r²SCAN run on Pd3Th in Pm-3m, no. 221 finished: magnetization M = 0.00 μB/atom
rev-vdW-DF2 run on Sb2TeSe2 in Pm, no. 6 finished: magnetization M = 0.00 μB/atom
r²SCAN run on CuKP in P63/mmc, no. 194 finished: magnetization M = 0.00 μB/atom
r2SCAN+rVV10 run on AuYO2 in P63/mmc, no. 194 finished: magnetization M = 0.00 μB/atom
PBE run on CuSrO2 in Cmcm, no. 63 finished: magnetization M = 0.00 μB/atom
r²SCAN run on CrTlS2 in R3m, no. 160 (remark: the magnetic order is undecided) finished: magnetization M = 0.75 μB/atom [observed: CrTlS2 (phase not stated): saturation moment per atom = 0.497 μB (powder, 3 K)]
r²SCAN run on silver diphosphide (AgP2) in P21/c, no. 14 finished: magnetization M = 0.00 μB/atom
r2SCAN+D4 run on CuLiTeBr6 in R3, no. 146 finished: magnetization M = 0.00 μB/atom
r2SCAN+rVV10 run on Cu2CaSi2 in I4/mmm, no. 139 finished: magnetization M = 0.00 μB/atom
r²SCAN run on Ta3VN6 in Cmm2 finished: magnetization M = 0.00 μB/atom
r²SCAN run on barium metaborate (BaB2O4) in R-3c, no. 167 finished: magnetization M = 0.00 μB/atom
PBEsol run on Ru3LuB2 in P6/mmm, no. 191 finished: magnetization M = 0.00 μB/atom
r²SCAN run on W2SiP in P-6m2, no. 187 finished: magnetization M = 0.00 μB/atom
r²SCAN run on Pb3SrO6 in R3, no. 146 finished: magnetization M = 0.00 μB/atom
r2SCAN+rVV10 run on CsCuZrCl6 in R3m finished: magnetization M = 0.00 μB/atom
r2SCAN+D4 run on Hg3RhSe2F5 in C2/m finished: magnetization M = 0.00 μB/atom
r2SCAN+rVV10 run on Ta3KS6 in R-3, no. 148 finished: magnetization M = 0.00 μB/atom
r²SCAN run on TiZr2Ca3O9 in P21/c, no. 14 finished: magnetization M = 0.00 μB/atom
r²SCAN run on NiSrSb in I41md, no. 109 finished: magnetization M = 0.00 μB/atom
r²SCAN run on Pt3Li5Sb3 in P63/mmc, no. 194 finished: magnetization M = 0.00 μB/atom
r²SCAN run on holmium vanadate (HoVO4) in I41/a, no. 88 (remark: 4f moments left out) finished: magnetization M = 0.00 μB/atom
r²SCAN run on CdSrSbH in P3m1, no. 156 finished: magnetization M = 0.00 μB/atom
r2SCAN+rVV10 run on HfGaSrN3 in Cmcm, no. 63 finished: magnetization M = 0.00 μB/atom
r²SCAN run on InAg4Y in F-43m, no. 216 finished: magnetization M = 0.00 μB/atom
HSE06 run on ZnKSb in P63/mmc, no. 194 finished: magnetization M = 0.00 μB/atom
PBEsol run on Cd5Ba in P6/mmm, no. 191 finished: magnetization M = 0.00 μB/atom
r²SCAN run on PaO5I in Pna21, no. 33 finished: magnetization M = 0.00 μB/atom
r²SCAN run on AcKS2 in R-3m, no. 166 finished: magnetization M = 0.00 μB/atom
optB86b-vdW run on NO2PF6 in Cmmm, no. 65 finished: magnetization M = 0.00 μB/atom
LDA run on SrBi2Te4 in R-3m finished: magnetization M = 0.00 μB/atom
r2SCAN+rVV10 run on ScTeCl in Cmcm finished: magnetization M = 0.00 μB/atom
PBE run on Be12Au in I4/mmm, no. 139 finished: magnetization M = 0.00 μB/atom